compound  case  method  remark  formation energy of the most stable site plus percolation barrier for migration, charge +1 [eV]
interstitial H in amorphous In-Ga-Zn oxide (In:Ga:Zn = 3:1:2)  mean over samples, Fermi level at the conduction band minimum, against ½H2  DD-PBE0  a learned potential made the glass; the activation energy is too high, to judge by measurements  0.33